Na2InBO4 [I-4]; DD-r2SCANH; computed minimum direct energy gap 5.856 eV
LiAl2TaO6 [R-3]; M06-HF; computed minimum direct energy gap 13.22 eV
Ba3HfGeO7 [I4mm]; vdW-DF-cx; computed minimum direct energy gap 2.823 eV
O1-nickel dioxide [P-3m1, no. 164], +1.6% strain along [1-100], no Poisson relaxation; r2SCAN+rVV10; computed minimum direct energy gap 1.296 eV